Calculated properties

r2SCAN+rVV10 run on titanium tribromide in P6₃/mcm (remark: the magnetic order is undecided) finished: net moment = 0.2 μB/atom
r²SCAN run on SrTc₂As₂ in I4/mmm finished: energy of formation = -0.6 eV/atom